{"formula": "rubidium hexachlorostannate(IV)", "sg": "No. 225", "case": "at 1 GPa", "xc": "GLLB-SC", "remark": "doubtful", "harmonic average of the effective mass of holes over crystal directions [m₀]": 1.515}
{"formula": "chalcopyrite magnesium silicon diphosphide", "case": "+0.8% uniaxial strain along [001]", "xc": "DFT-PBEsol", "harmonic average of the effective mass of holes over crystal directions [m₀]": 0.338, "strain energy Es [meV atom⁻¹]": 0.121, "uniaxial stress σ (positive in tension) [GPa]": 0.251}
{"formula": "ordered AlAs0.5Sb0.5", "sg": "No. 160", "xc": "DFT-PBE", "harmonic average of the effective mass of holes over crystal directions [m₀]": 0.179}
{"formula": "ScInSi2O7", "sg": "No. 12", "xc": "AM05", "harmonic average of the effective mass of holes over crystal directions [m₀]": 2.761}
{"formula": "titanium(IV) oxide", "sg": "No. 154", "case": "on the lattice of SnO2", "observed": "unstrained TiO2 (anatase, I41/amd): hole mass 0.8 m_e (298 K)", "xc": "DFT (r2SCAN)", "remark": "doubtful", "harmonic average of the effective mass of holes over crystal directions [m₀]": 2.148}
{"formula": "ordered Sn0.5Ge0.5C7", "sg": "No. 38", "xc": "GFN1-xTB (tight binding)", "harmonic average of the effective mass of holes over crystal directions [m₀]": 0.581, "Hill shear modulus [GPa]": 249.2, "aggregate Young's modulus Y (VRH) [GPa]": 611.6, "VRH Poisson's ratio": 0.227, "vL (polycrystal) [km s⁻¹]": 11.65}
{"formula": "ZnSn3O4", "sg": "P4mm", "case": "at 2 GPa", "xc": "r2SCAN+rVV10", "harmonic average of the effective mass of holes over crystal directions [m₀]": 0.860}
{"formula": "Sc2Ti2O7", "sg": "No. 12", "case": "-0.75% biaxial strain in the (010) plane", "xc": "DFT (r2SCAN)", "remark": "doubtful", "harmonic average of the effective mass of holes over crystal directions [m₀]": 1.345}
{"formula": "MgB2ZrO6", "sg": "No. 148", "xc": "DFT-PBE", "harmonic average of the effective mass of holes over crystal directions [m₀]": 2.109}
{"formula": "KLaZr2O6", "sg": "No. 38", "xc": "SCAN", "harmonic average of the effective mass of holes over crystal directions [m₀]": 1.423}
{"formula": "Al4As3Sb", "sg": "Cm", "case": "+4.5% biaxial strain in the (010) plane", "xc": "BLYP", "harmonic average of the effective mass of holes over crystal directions [m₀]": 0.158}
{"formula": "CdF2", "case": "sheet", "xc": "PBE+D3", "remark": "doubtful", "harmonic average of the effective mass of holes over crystal directions [m₀]": 1.996}
{"formula": "In3AlN4", "sg": "Cm", "case": "+0.75% biaxial strain in the (001) plane", "xc": "RPBE", "harmonic average of the effective mass of holes over crystal directions [m₀]": 0.171, "strain energy Es [meV atom⁻¹]": 0.966, "mean in-plane stress (negative in compression) [GPa]": 1.504}
{"formula": "Cs2CdSeSO6", "sg": "R3m", "xc": "DFT (r2SCAN)", "remark": "doubtful", "harmonic average of the effective mass of holes over crystal directions [m₀]": 7.322}
{"formula": "YGaAl2N4", "sg": "No. 12", "case": "+0.5% uniaxial strain along [100]", "xc": "DFT (LDA)", "harmonic average of the effective mass of holes over crystal directions [m₀]": 0.471, "strain energy Es [meV atom⁻¹]": 0.330, "uniaxial stress σ (positive in tension) [GPa]": 2.140}
{"formula": "Na2TaNbO6", "sg": "P4/m", "xc": "DFT (r2SCAN)", "harmonic average of the effective mass of holes over crystal directions [m₀]": 1.673}